According to HSE06 at r2SCAN's lattice, a defect pair of Mg on the Ga site and Si on the Ga site in GaP (charge 0, Cs symmetry) has a mean distance from Si to 4 P neighbours (for the defect's Si, 64-site cell, one k-point) of 2.273 Å.